First-principles data

Q: What does PBE0-D3(BJ) give for gaseous Li(MeCp)?
A: The shortest Li-C distance, centre to ligand is 2.076 Å, the d_max(Li-C), center to ligand is 2.100 Å, the q(Li) of the central atom, IAO is 0.93 e and the central-atom Li charge from Bader charge analysis is 0.87 e.